crystal; symmetry; system; functional; cleavage energy [J/m2]
W₂S₃Se; Pc, No. 7; 2D sheet, 2L; rVV10; 0.49
Ta₄WSe₁₀; Cm, No. 8; 2D sheet, 2L; rVV10; 0.49